Calculated properties

crystal, system, method, shortest distance from the molecule's Mo to the surface's Mo [Å], height of the precursor's Mo above the undisturbed layer's top heavy atom [Å], net Bader charge of the adsorbed molecule [e]
bare (110) face of molybdenum, "MoCl5 adsorbed on a full inhibitor layer of pinacolborane (bound by HBpin → BC6H12O2* + ½ H2; 2.6 per nm²), less one molecule per cell,, surface cell area 1.54 nm²", r2SCAN+rVV10, 2.67, -2.4, -1.95